Br6 Cu2 Pd1 (space group P-3, No. 147) | r²SCAN | volume per atom 27.2 Å³/atom
RbNaNi2F6 (space group P4/mmm) | r²SCAN+rVV10 | net magnetic moment μ 0.00 μB per atom
Ni3Se4O10Cl2 (space group C2/m) | r²SCAN | net magnetic moment μ 0.11 μB per atom
Cr5 Cs1 Se4 Te4 (space group C2/m, No. 12) | r²SCAN | net magnetic moment μ 1.07 μB per atom
Au2 Fe6 Ge4 Nb1 (space group P6/mmm, No. 191) | r²SCAN | formation energy per atom -0.03 eV/atom
Cl6 Cs2 Cu1 Fe1 (space group I4/mmm, No. 139) | r²SCAN+rVV10 | formation energy per atom -1.60 eV/atom
Co2 Ga1 Zn1 (space group I4/mmm, No. 139) | r²SCAN | net magnetic moment μ 0.00 μB per atom
Co1 Mg1 Si1 (space group Cmcm, No. 63) | r²SCAN | volumetric mass density 4.71 g cm⁻³ | DOS at E_F 0.51 per eV per atom
Ruddlesden–Popper Sr4Ti3O10 | r²SCAN+rVV10 | formation energy per atom -3.48 eV/atom
Ba2NiMn2O5 (space group I-4m2) | r²SCAN | formation energy per atom -2.08 eV/atom
Co3 Li4 O10 P2 (space group C2, No. 5) | r²SCAN+U | net magnetic moment μ 0.00 μB per atom
Al1 Co1 O3 (space group R3c, No. 161) | r²SCAN | volume per atom 8.5 Å³/atom
Al1 V4 (space group R-3m, No. 166) | r²SCAN | calculated E_gap 0.00 eV
Mg16NbAl12 (space group I-43m) | r²SCAN | volumetric mass density 2.41 g cm⁻³ | decomposition energy (negative if stable) 68 meV per atom | cohesion energy 2.67 eV/atom | DOS at E_F 0.54 per eV per atom
Co1 Na1 Si1 (space group P4/nmm, No. 129) | r²SCAN | volumetric mass density 3.58 g cm⁻³ | cohesion energy 3.65 eV/atom | DOS at E_F 0.23 per eV per atom
Cs8 I7 (space group Fm-3m, No. 225) | r²SCAN | formation energy per atom -1.64 eV/atom